Computed values

r2SCAN run on In3AsSb2 in Cmc21 finished: mean density of states in a window of roughly ±0.4 eV centred on EF = 0.323 states/eV per atom
HSEsol run on Ta10Ge5Si in F222, neutral Ta vacancy (11-fold site), 32-atom cell finished: mean density of states in a window of roughly ±0.4 eV centred on EF = 0.266 states/eV per atom
r2SCAN run on Sc2MnCo3 in P-3m1 finished: mean density of states in a window of roughly ±0.4 eV centred on EF = 0.478 states/eV per atom, spin polarisation in the vicinity of the Fermi level = -4.81 %, maximum site-projected spin moment = 3.313 Bohr magnetons
HSE06 run on MgPdGa in P-6m2, neutral Ga-on-Pd antisite, 36 atoms/cell finished: mean density of states in a window of roughly ±0.4 eV centred on EF = 0.271 states/eV per atom
rev-vdW-DF2 run on Ca3La2 in R-3m finished: mean density of states in a window of roughly ±0.4 eV centred on EF = 1.437 states/eV per atom
r2SCAN+SOC run on Mg4NiZn in Fmmm, Ga substitutional on Zn, 1-in-4 replacement finished: mean density of states in a window of roughly ±0.4 eV centred on EF = 0.382 states/eV per atom
PBEsol run on RuCo4Cu9 in P-6m2, Au substitutional on Cu (site 3 of 5), with 3.7% gold finished: mean density of states in a window of roughly ±0.4 eV centred on EF = 0.859 states/eV per atom, spin polarisation in the vicinity of the Fermi level = -45.65 %, net spin magnetic moment per cell = 18.57 Bohr magnetons, maximum site-projected spin moment = 1.625 Bohr magnetons
HSE03 run on HfCo2Al5 in I4/mmm, Mn substitutional on Co, 1-in-8 replacement finished: mean density of states in a window of roughly ±0.4 eV centred on EF = 0.282 states/eV per atom, spin polarisation in the vicinity of the Fermi level = -11.57 %, net spin magnetic moment per cell = 9.427 Bohr magnetons, maximum site-projected spin moment = 3.646 Bohr magnetons
r2SCAN run on beta-W-type Nb3In, Li substitutional on In, 1-in-8 replacement finished: mean density of states in a window of roughly ±0.4 eV centred on EF = 1.242 states/eV per atom
r2SCAN+rVV10 run on FeCo4Ga3 in P4/mmm, neutral Ga vacancy (8-fold site), 32 atoms/cell finished: mean density of states in a window of roughly ±0.4 eV centred on EF = 0.419 states/eV per atom, spin polarisation in the vicinity of the Fermi level = 19.27 %, maximum site-projected spin moment = 3.067 Bohr magnetons
mBEEF run on YZrN2 in P4/mmm, neutral Zr-on-Y antisite, 32-atom cell finished: mean density of states in a window of roughly ±0.4 eV centred on EF = 0.247 states/eV per atom
r2SCAN+D3(BJ)-ATM run on Au2Ag in Cmcm, neutral Ag vacancy, 36 atoms/cell finished: mean density of states in a window of roughly ±0.4 eV centred on EF = 0.263 states/eV per atom
SCAN+rVV10 run on CaY3Ni8 in Cm, Zn substitutional on Ni (site 3 of 4), 1-in-24 replacement finished: mean density of states in a window of roughly ±0.4 eV centred on EF = 0.698 states/eV per atom
vdW-DF3-opt2 run on Ti2VGe6 in C222, neutral Ge vacancy (next to 5 Ge, 4 Ti and 1 V), 36 atoms/cell finished: mean density of states in a window of roughly ±0.4 eV centred on EF = 0.538 states/eV per atom
WC run on Nb4N5 in I4/m finished: mean density of states in a window of roughly ±0.4 eV centred on EF = 0.241 states/eV per atom
v2-sregTM run on Rh2PtIn in I4/mmm, neutral In vacancy, 32-atom cell finished: mean density of states in a window of roughly ±0.4 eV centred on EF = 1.127 states/eV per atom
PBEsol run on TiCuAl6 in Cmmm, neutral C interstitial, 32-atom cell finished: mean density of states in a window of roughly ±0.4 eV centred on EF = 0.416 states/eV per atom
HSE06 run on Ta5GaSi2 in Fmmm, Zn substitutional on Ga, 1-in-4 replacement finished: mean density of states in a window of roughly ±0.4 eV centred on EF = 0.201 states/eV per atom
r2SCAN-L run on Hf3ZrTi2N4 in Cm finished: mean density of states in a window of roughly ±0.4 eV centred on EF = 0.436 states/eV per atom
r2SCAN+rVV10 run on HfTiNi4 in F-43m finished: mean density of states in a window of roughly ±0.4 eV centred on EF = 1.003 states/eV per atom
TM run on Nb2Mo2S7Se in P3m1, neutral S vacancy (site 6 of 7), 36-atom cell finished: mean density of states in a window of roughly ±0.4 eV centred on EF = 0.448 states/eV per atom
HSE06 run on Co3Si in P63/mmc, Pd substitutional on Si, 1-in-6 replacement (remark: doubtful: the cells may be in different spin or electronic states, so their differences needn't come from the stated change) finished: mean density of states in a window of roughly ±0.4 eV centred on EF = 0.281 states/eV per atom, net spin magnetic moment per cell = 33.22 Bohr magnetons
PBEsol run on Cu2GeS3 in Imm2, Te substituting for S (next to 2 Cu and 2 Ge), 1 in 15 finished: mean density of states in a window of roughly ±0.4 eV centred on EF = 0.130 states/eV per atom
PBEsol run on RuCo3 in P-6m2, neutral Ru vacancy, 36-atom cell finished: mean density of states in a window of roughly ±0.4 eV centred on EF = 1.178 states/eV per atom, spin polarisation in the vicinity of the Fermi level = -15.37 %, maximum site-projected spin moment = 1.677 Bohr magnetons
r2SCAN+SOC run on Ta5Al3C in P-31m finished: mean density of states in a window of roughly ±0.4 eV centred on EF = 0.365 states/eV per atom
r2SCAN+SOC run on Hf3Zr5N8 in R-3m, Ta substitutional on Zr (site 3 of 3), 1-in-10 replacement finished: mean density of states in a window of roughly ±0.4 eV centred on EF = 0.302 states/eV per atom
HSE06 run on LuLi4Ag in P6/mmm finished: mean density of states in a window of roughly ±0.4 eV centred on EF = 0.472 states/eV per atom
PBEsol run on tungsten digermanide in I4/mmm, Ti substitutional on W, 1-in-9 replacement finished: mean density of states in a window of roughly ±0.4 eV centred on EF = 0.304 states/eV per atom
r2SCAN run on In3Al5N7P in P3m1, neutral In-on-Al antisite (site 5 of 5), 48 atoms/cell finished: mean density of states in a window of roughly ±0.4 eV centred on EF = 0.126 states/eV per atom
r2SCAN run on Sc2PdCuAl4 in Amm2 finished: mean density of states in a window of roughly ±0.4 eV centred on EF = 0.330 states/eV per atom
LDA run on Sn3Ge5 in Cm finished: mean density of states in a window of roughly ±0.4 eV centred on EF = 0.084 states/eV per atom
HSE06 run on cupric oxide in P42/mmc, Pb substitutional on Cu, 1-in-16 replacement finished: mean density of states in a window of roughly ±0.4 eV centred on EF = 0.338 states/eV per atom